{"formula": "HfO2", "sg": "Pca21", "case": "Sc on Hf's site next to Si on Hf's site, charge -2, spin 1/2, about C1 symmetry, nucleus: O with 1 Si at 1.69 Å, 1 Sc at 2.13 Å and 1 Hf at 2.17 Å, 1.69 Å from the atom with the most spin", "xc": "PBEsol on HSE06 geometries", "remark": "the electron may be partly the host's own; the sign means little, as η is near 1", "oxygen-17 quadrupole coupling constant (QCC) [MHz]": -2.83}